Computed values

compound; space group; method; remark; E_f [eV/atom]; observed
NbRu2RhAl2; No. 99; LDA; doubtful: it includes the strain energy of another functional's geometry; -0.63; -
CoSnF6; R-3; N12; doubtful: the run may have ended in a false, metastable or unconverged electronic or spin state; -2.27; -
Mg2Zn3STe4; No. 160; optPBE-vdW; doubtful: it includes the strain energy of another functional's geometry; -0.67; -
Pd7AuAl8; No. 8; AM05; doubtful: it includes the strain energy of another functional's geometry; -0.67; -
V9Ir; No. 12; PET-OMat-S (machine-learned potential); -; -0.23; -
CdGePAs; I212121; r2SCAN; -; -0.15; -
AuInSe2; R-3m; mBEEF; -; -0.14; -
B1 HfN; -; vdW-DF-cx; doubtful: it includes the strain energy of another functional's geometry; -2.00; formation enthalpy = -373.6 kJ/mol, or -1.936 eV/atom (298.15 K)